## InGaZnO4 (P2/m), Ga on Zn's site next to a vacancy of Zn, Ga and Zn ordered in rows, charge 0, spin 1/2, about Cs symmetry, nucleus: In with 6 O at 2.14 to 2.22 Å, 3.98 Å from the atom with the most spin
r²SCAN on HSE06 geometries results
remark: this charge is never the stable one; the isotropic part lacks core polarization
Fermi contact hyperfine parameter a of ¹¹⁵In: -16.4 MHz
¹¹⁵In dipolar hyperfine coupling T (A∥ = A_iso + 2T): -0.18 MHz

## cubic indium oxide, Mg substituting for In (MgIn), charge +1, spin 1, on the In site with 6 O at a mean 2.19 Å, about C1 symmetry, nucleus: In with 6 O at 2.13 to 2.20 Å, 2.2 Å from the atom with the most spin
PBEsol on HSE06 geometries results
remark: a lower, rearranged state exists; the isotropic part lacks core polarization
Fermi contact hyperfine parameter a of ¹¹⁵In: -53.8 MHz
¹¹⁵In dipolar hyperfine coupling T (A∥ = A_iso + 2T): -1.05 MHz